CaLaY2 (R-3m) was studied in r2SCAN, where its quadrupole coupling size (La) equals 9.84 MHz and its highest NQR line (La) equals 2.11 MHz.
Within r2SCAN, orthorhombic Mg8PdAu2 (Immm) is found to have a quadrupole coupling size (Au) of 52.9 MHz and a highest NQR line (Au) of 29.7 MHz.
tetragonal Pt7GaGe2 (I4/mmm) was studied in r2SCAN, where its quadrupole coupling size (Ge) equals 0.946 MHz and its highest NQR line (Ge) equals 0.158 MHz.
trigonal LiPdIrF6 (P-31c) was studied in r2SCAN, where its quadrupole coupling size (Ir) equals 99.8 MHz and its highest NQR line (Ir) equals 49.9 MHz.
Within r2SCAN, orthorhombic Th5Os2Au2 (Cmce) is found to have a quadrupole coupling size (Au) of 151 MHz and a highest NQR line (Au) of 86.8 MHz.
Within r2SCAN, monoclinic LiCm2IrO6 (P2_1/c) is found to have a quadrupole coupling size (Ir) of 365 MHz and a highest NQR line (Ir) of 188 MHz.
hexagonal Mg3IrIn3Ge2 (P-62m) was studied in r2SCAN, where its quadrupole coupling size (Ir) equals 341 MHz and its highest NQR line (Ir) equals 171 MHz.
Within r2SCAN, trigonal Na2OsF6 (P-31m) is found to have a quadrupole coupling size (Os) of 957 MHz and a highest NQR line (Os) of 479 MHz.
orthorhombic W3Ni2Ir2 (Cmmm) was studied in r2SCAN, where its quadrupole coupling size (Ir) equals 71.8 MHz and its highest NQR line (Ir) equals 41.1 MHz.
trigonal SrHgNpBr6 (P312) was studied in r2SCAN+rVV10, where its quadrupole coupling size (Hg) equals 1.57 MHz and its highest NQR line (Hg) equals 0.786 MHz.
Within r2SCAN, Ba3Sr3AgZn2 (P-62m) is found to have a quadrupole coupling size (Zn) of 5.47 MHz and a highest NQR line (Zn) of 1.64 MHz.
Within r2SCAN, tetragonal Cs2AuF4 (P4/mmm) is found to have a quadrupole coupling size (Au) of 307 MHz and a highest NQR line (Au) of 154 MHz.
monoclinic Co2NiPd8 (C2/m) was studied in r2SCAN, where its quadrupole coupling size (Ni) equals 9.76 MHz and its highest NQR line (Ni) equals 4.93 MHz.
SrAu6Si (R-3m) was studied in r2SCAN, where its quadrupole coupling size (Au) equals 208 MHz and its highest NQR line (Au) equals 105 MHz.
monoclinic CsOsOBr4 (C2/m) was studied in r2SCAN+rVV10, where its quadrupole coupling size (Os) equals 783 MHz and its highest NQR line (Os) equals 398 MHz.
Within r2SCAN+rVV10, hexagonal KHgSb (P6_3/mmc) is found to have a quadrupole coupling size (Hg) of 417 MHz and a highest NQR line (Hg) of 208 MHz.
monoclinic RbHgGeSe3 (C2/m) was studied in r2SCAN+rVV10, where its quadrupole coupling size (Hg) equals 610 MHz and its highest NQR line (Hg) equals 307 MHz.
Within r2SCAN, HfPt5Au2 (I4/mmm) is found to have a quadrupole coupling size (Au) of 31.3 MHz and a highest NQR line (Au) of 15.6 MHz.
Within r2SCAN, monoclinic Ca2CuAu (P2_1/m) is found to have a quadrupole coupling size (Au) of 200 MHz and a highest NQR line (Au) of 108 MHz.
orthorhombic Sr2NiIrGa4 (Amm2) was studied in r2SCAN, where its quadrupole coupling size (Ir) equals 376 MHz and its highest NQR line (Ir) equals 190 MHz.
triclinic CsHg2InCl8 (P-1) was studied in r2SCAN+rVV10, where its quadrupole coupling size (Hg) equals 423 MHz and its highest NQR line (Hg) equals 214 MHz.
Within r2SCAN, tetragonal La2Pt4AuSb3 (P-4m2) is found to have a quadrupole coupling size (Au) of 170 MHz and a highest NQR line (Au) of 85.0 MHz.
Within r2SCAN+rVV10, BaIrB (P4/nmm) is found to have a quadrupole coupling size (Ir) of 682 MHz and a highest NQR line (Ir) of 341 MHz.
trigonal CsPuAu2Sb2 (P-3m1) was studied in r2SCAN+rVV10, where its quadrupole coupling size (Au) equals 489 MHz, its highest NQR line (Au) equals 245 MHz and its field gradient's asymmetry (Sb) equals 0.05.